Simulation summary

| formula | space group | method | compression modulus [GPa] |
|---|---|---|---|
| Cs$_2$VPbI$_6$ (cesium vanadium lead iodide) | Fm-3m | PET-OMat-S (machine-learned potential) | 18 |